{"compound": "Pt2NCl", "space_group": "P-4m2", "method": "r2SCAN", "calculated energy band gap [eV]": 0.00}
{"compound": "Ge3Hf3N8", "space_group": "P-6", "system": "-1% biaxial strain in the (0001) plane", "method": "HSE06@PBE", "calculated energy band gap [eV]": 2.88}